| compound | space group | functional | result |
|---|---|---|---|
| RbInS₂ | No. 140 | r²SCAN+rVV10 | electron DOS effective mass 0.32 mₑ; conduction-band effective DOS at 300 K 4.6e+18 per cm³; energy separation between the two lowest conduction bands 1.42 eV; valence-band hole effective mass 1.3 mₑ; density of states effective mass of holes 2.9 mₑ; valence-band effective DOS at 300 K 1.2e+20 per cm³ |
| C₁₆H₂₄Cl₂N₂O₄ | No. 2 | r²SCAN+rVV10 | electron DOS effective mass 14 mₑ; conduction-band effective DOS at 300 K 1.3e+21 per cm³; energy separation between the two lowest conduction bands 2.47 eV; density of states effective mass of holes 19 mₑ; valence-band effective DOS at 300 K 2.1e+21 per cm³; energy spacing of the two uppermost valence bands 0.68 eV |
| SrGdO(BO₃) | No. 62 | r²SCAN | electron DOS effective mass 0.59 mₑ; conduction-band effective DOS at 300 K 1.1e+19 per cm³; splitting between the lowest CB and the next like-spin CB 0.27 eV; valence-band hole effective mass 3.9 mₑ; density of states effective mass of holes 4.6 mₑ; valence-band effective DOS at 300 K 2.4e+20 per cm³ |
| ZnMnWO₆ | No. 102 | r²SCAN+U | electron DOS effective mass 1.5 mₑ; conduction-band effective DOS at 300 K 4.7e+19 per cm³; splitting between the lowest CB and the next like-spin CB 0.23 eV; valence-band hole effective mass 2.0 mₑ; density of states effective mass of holes 1.9 mₑ; valence-band effective DOS at 300 K 6.7e+19 per cm³ |
| C₁₅H₁₁NO₃S | No. 2 | r²SCAN+rVV10 | electron DOS effective mass 4.2 mₑ; conduction-band effective DOS at 300 K 2.2e+20 per cm³; energy separation between the two lowest conduction bands 0.17 eV; valence-band hole effective mass 9.0 mₑ; density of states effective mass of holes 6.5 mₑ; valence-band effective DOS at 300 K 4.1e+20 per cm³ |
| ordered Mg₀.₅Zn₀.₅Te | No. 122 | r²SCAN+rVV10 | electron DOS effective mass 0.16 mₑ; conduction-band effective DOS at 300 K 1.7e+18 per cm³; energy separation between the two lowest conduction bands 0.28 eV; valence-band hole effective mass 0.69 mₑ; density of states effective mass of holes 1.7 mₑ; valence-band effective DOS at 300 K 5.5e+19 per cm³ |
| YScS₃ | No. 62 | r²SCAN | electron DOS effective mass 2.4 mₑ; conduction-band effective DOS at 300 K 9.4e+19 per cm³; energy separation between the two lowest conduction bands 0.00 eV; valence-band hole effective mass 0.64 mₑ; density of states effective mass of holes 0.86 mₑ; valence-band effective DOS at 300 K 2e+19 per cm³ |
| BaCuScSe3 | Cmcm | r²SCAN | electron DOS effective mass 0.80 mₑ; conduction-band effective DOS at 300 K 1.8e+19 per cm³; energy separation between the two lowest conduction bands 0.25 eV; valence-band hole effective mass 0.63 mₑ; density of states effective mass of holes 0.72 mₑ; valence-band effective DOS at 300 K 1.5e+19 per cm³ |
| C7H9FN2O2 | P-1 | r²SCAN+rVV10 | electron DOS effective mass 3.0 mₑ; conduction-band effective DOS at 300 K 1.3e+20 per cm³; energy separation between the two lowest conduction bands 0.26 eV; valence-band hole effective mass 13 mₑ; density of states effective mass of holes 10 mₑ; valence-band effective DOS at 300 K 8.3e+20 per cm³ |
| LiUI6 | C2 | r²SCAN+rVV10 | electron DOS effective mass 14 mₑ; conduction-band effective DOS at 300 K 1.3e+21 per cm³; splitting between the lowest CB and the next like-spin CB 0.00 eV; valence-band hole effective mass 1.2 mₑ; density of states effective mass of holes 1.8 mₑ; valence-band effective DOS at 300 K 6.2e+19 per cm³ |
| Tl2UCl5F | Cm | r²SCAN+rVV10 | electron DOS effective mass 9.3 mₑ; conduction-band effective DOS at 300 K 7.1e+20 per cm³; splitting between the lowest CB and the next like-spin CB 0.00 eV; E_CBM(opposite spin) − E_CBM 0.65 eV; valence-band hole effective mass 29 mₑ; density of states effective mass of holes 8.6 mₑ |
| SrB2S4 | P21/c | r²SCAN | electron DOS effective mass 1.9 mₑ; conduction-band effective DOS at 300 K 6.3e+19 per cm³; energy separation between the two lowest conduction bands 0.00 eV; valence-band hole effective mass 1.7 mₑ; density of states effective mass of holes 2.4 mₑ; valence-band effective DOS at 300 K 9.5e+19 per cm³ |
| NiTiF₆ | No. 148 | r²SCAN+U | electron DOS effective mass 30 mₑ; conduction-band effective DOS at 300 K 4.2e+21 per cm³; splitting between the lowest CB and the next like-spin CB 0.00 eV; valence-band hole effective mass 15 mₑ; density of states effective mass of holes 17 mₑ; valence-band effective DOS at 300 K 1.7e+21 per cm³ |
| CuPd₃F₉ | No. 9 | r²SCAN | electron DOS effective mass 16 mₑ; conduction-band effective DOS at 300 K 1.6e+21 per cm³; splitting between the lowest CB and the next like-spin CB 0.00 eV; valence-band hole effective mass 29 mₑ; density of states effective mass of holes 16 mₑ; valence-band effective DOS at 300 K 1.6e+21 per cm³ |
| zeta-V₂O₅ | - | r²SCAN | electron DOS effective mass 4.2 mₑ; conduction-band effective DOS at 300 K 2.1e+20 per cm³; energy separation between the two lowest conduction bands 0.27 eV; valence-band hole effective mass 6.9 mₑ; density of states effective mass of holes 9.7 mₑ; valence-band effective DOS at 300 K 7.5e+20 per cm³ |
| Fe₂AlO₂(BO₃) | No. 55 | r²SCAN+U | electron DOS effective mass 0.83 mₑ; conduction-band effective DOS at 300 K 1.9e+19 per cm³; splitting between the lowest CB and the next like-spin CB 0.00 eV; E_CBM(opposite spin) − E_CBM 0.21 eV; valence-band hole effective mass 4.7 mₑ; density of states effective mass of holes 6.7 mₑ |